First-principles data

compound  symmetry  case  method  theoretical band-gap energy [eV]
rhombohedral La2O6PtZn  R-3  (11-20) slab, 5.7 Å thick  DFT-HSE06  2.04